Calculations on Si₇C₉ [Pmm2, #25] with rVV10 yield a lowest ω_opt(Γ) (< 0 if imaginary) of -233.6 1/cm.